Compound & Space group & System & Theory & Remark & Formation energy [eV per atom] & measured \\
\hline
GeO$_{8}$SiSn$_{2}$ & No. 5 & - & LDA & doubtful: it includes the strain energy of another functional's geometry & -2.00 & - \\
CHfK$_{4}$S$_{6}$ & No. 44 & - & optB86b-vdW & doubtful: it includes the strain energy of another functional's geometry & -1.08 & - \\
zinc-blende GaP & - & - & PET-OMat-S (machine-learned potential) & - & -0.42 & formation enthalpy = -24.9 kcal/mol (sphalerite, 298 K, from cell with black phosphorus, emf) \\
Hf$_{3}$O$_{8}$Si & No. 71 & - & PBEsol & - & -3.21 & - \\
defect chalcopyrite Al$_{2}$CdS$_{4}$ & No. 82 & - & LAK & doubtful: it includes the strain energy of another functional's geometry & -1.22 & - \\
rock-salt PbTe & - & - & LAK & doubtful: it includes the strain energy of another functional's geometry & -0.44 & formation enthalpy = -0.3599 eV/atom (298 K) \\
GeN$_{8}$SiSn$_{2}$Zn$_{4}$ & No. 1 & - & PW91 & doubtful: it includes the strain energy of another functional's geometry & -0.21 & - \\
MoSe$_{2}$Te$_{2}$W & - & 2D slab & WC & doubtful: it includes the strain energy of another functional's geometry & -0.40 & - \\